First-principles data

With r2SCAN, we obtain for ordered Zr0.75Ti0.25TaSi (Amm2, orthorhombic) a mean distance from Ti to its 5 nearest neighbours of 2.769 Å.